RbAc2NpO6(O2) (space group P2/m) by r2SCAN meta-GGA => conduction-band density-of-states effective mass 12 m0, effective density of states for electrons at T = 300 K 9.9e+20 per cm³, splitting between the lowest and second-lowest conduction bands 0.66 eV, hole effective mass m_p* 4.5 m0, effective hole mass for density of states calculations 6.2 m0, N_v at 300 K 3.9e+20 per cm³
TiNb2Sn (space group P42/mmc) by r2SCAN meta-GGA => real part ε_1 of the complex permittivity for 633 nm light -2.3, imaginary part of the dielectric function at 633 nm 24
Rb₃ScSb₂ (space group Ibam) by r²SCAN+rVV10 shifted to the HSE06 gap => n_a(589 nm) 3.09, refractive index along the b axis at 589 nm 3.15, RI at 589 nm (along c) 3.27
Na₃ErBr₆ (space group C2) by r²SCAN+rVV10 => volume 29.7 Å^3/atom
HgCdTe2 (space group Pnma) by r²SCAN+rVV10 => d_NN(Cd–Te) 2.76 Å, d_NN(Hg–Te) 2.76 Å
Ti₂NbNi₂Al₅ (space group P4/mbm) by r2SCAN meta-GGA => volume 14.7 Å^3/atom
SrAgGa₂Ge (space group Imm2) by r2SCAN meta-GGA => C55 36.3 GPa, C66 29.8 GPa
CaY₃Ir (space group P2₁/m) by r2SCAN meta-GGA => Ca-site V_zz -1.14 ×10²¹ V/m², η of the EFG at Ca 0.26, absolute value of eQV_zz/h at the calcium nucleus 1.12 MHz, highest-frequency Ca NQR line 0.238 MHz